Calculated properties

At the PET-OMat-S (machine-learned potential) level, Co2Cu (space group I4/mcm) shows an atomic volume of 12 A^3/atom.